Computed values

We ran r2SCAN on Pb4SSe3 [P4/mmm, tetragonal] and found that its lattice parameter along the a axis is 4.336 Å and its lattice parameter c is 12.26 Å.

We ran PBEsol on KTaO3 [P4mm, tetragonal] and found that its lattice parameter along the a axis is 3.985 Å, its lattice parameter c is 3.985 Å, its mass density is 7.033 g/cm³, its average distance from each atom to its closest neighbor is 2.152 Å and its average distance d_avg from Ta to the 6 nearest atoms is 1.993 Å. When KTaO3 (cubic, Pm-3m) is measured, the density is 7.015 g/cm³ (single crystal).

We ran r2SCAN on Bi at the Se position (Bi_{Se}) in MgHgZn2Se4 [I-42m, tetragonal] (1 in 16) and found that its lattice parameter along the a axis is 5.812 Å, its lattice parameter c is 12.13 Å, its doped-site bond distance d_avg, averaged over the 4 nearest neighbours is 2.737 Å and its volumetric strain based on volume per atom is 1.826 %.

When PbCdSn2Te4 [P2/m, monoclinic] is calculated with r2SCAN, the lattice parameter along the a axis is 7.734 Å, the unit cell dimension b is 4.499 Å and the lattice parameter c is 7.788 Å.

We ran r2SCAN on HfPtGe [P31m] (remark: doubtful: the cell's symmetry or starting geometry may have kept it from a lower structure) and found that its lattice parameter along the a axis is 6.723 Å.

When Mn substituting for Co in ErCoIn5 [P4/mmm] (1 in 4) is calculated with PBEsol, the lattice parameter along the a axis is 4.531 Å, the lattice parameter c is 7.375 Å, the doped-site bond distance d_avg, averaged over the 8 nearest neighbours is 2.722 Å and the volumetric strain based on volume per atom is 1.199 %.

When Ge at the Al position (Ge_{Al}) (4-fold site) in La2ScPt4Al3 [C222, orthorhombic] (1 in 9) is calculated with PBEsol, the lattice parameter along the a axis is 6.069 Å, the unit cell dimension b is 6.079 Å, the lattice parameter c is 10.69 Å, the doped-site bond distance d_avg, averaged over the 4 nearest neighbours is 2.679 Å and the volumetric strain based on volume per atom is -0.299 %.

When Mg14GaSn [Amm2, orthorhombic] is calculated with r2SCAN, the lattice parameter along the a axis is 10.09 Å, the unit cell dimension b is 6.555 Å and the lattice parameter c is 10.72 Å.

When Sn at the As position (Sn_{As}) in chalcopyrite MgSiAs2 (3.12% Sn) is calculated with HSE06, the lattice parameter along the a axis is 5.938 Å, the lattice parameter c is 10.73 Å, the doped-site bond distance d_avg, averaged over the 4 nearest neighbours is 2.684 Å and the volumetric strain based on volume per atom is 0.952 %.

We ran r2SCAN on Ga4AlAs3Sb2 [Cm, monoclinic] and found that its lattice parameter along the a axis is 7.165 Å, its unit cell dimension b is 4.157 Å, its lattice parameter c is 17.07 Å, its mass density is 5.106 g/cm³, its average distance from each atom to its closest neighbor is 2.502 Å and its average distance d_avg from Ga to the 4 nearest atoms is 2.550 Å.

We ran HSE06 on YMoO3 [Pnma, orthorhombic] (remark: not the ground state) and found that its lattice parameter along the a axis is 5.769 Å, its unit cell dimension b is 7.837 Å, its lattice parameter c is 5.395 Å, its mass density is 6.340 g/cm³, its average distance from each atom to its closest neighbor is 2.128 Å and its separation of the closest pair of atoms is 2.099 Å.

When Al at the Cd position (Al_{Cd}) (site 1 of 2) in MgCd2Zn2O5 [Cm, monoclinic] (1 in 10) is calculated with r2SCAN, the lattice parameter along the a axis is 11.09 Å, the unit cell dimension b is 3.341 Å, the lattice parameter c is 8.217 Å, the doped-site bond distance d_avg, averaged over the 4 nearest neighbours is 1.796 Å and the volumetric strain based on volume per atom is -1.563 %.